- TaN (space group P-6m2, #187), fluorine trapped by the tantalum vacancy, fluorine with 2 Ta and 4 N in its coordination shell: PBEsol on rescaled r2SCAN geometries (remark: not checked against measurements) ZPE-uncorrected E_bind(F_i–vacancy) with attraction taken as positive 3.53 eV, Eb(F–vacancy) for interstitial F (positive = bound, incl. r²SCAN ZPE) 3.56 eV